Simulation summary

When TaNbBi2 (Pmm2) ((010) in-plane biaxial strain of -1%) is calculated with rev-vdW-DF2, the V/N is 23.4 A^3/atom.

When WTiS2Se2 (R3m) is calculated with LDA, the ΔH_f is -1.07 eV atom⁻¹.

We ran LDA on Au4In2Sn3BiSb2 (I-42m) and found that its V/N is 24.9 A^3/atom.

We ran PET-MAD-S 1.6 (machine-learned potential) on Ge7C (Amm2) ((001) in-plane biaxial strain of +0.8%) (remark: without LO-TO splitting) and found that its highest Γ-point phonon frequency is 539 cm^-1.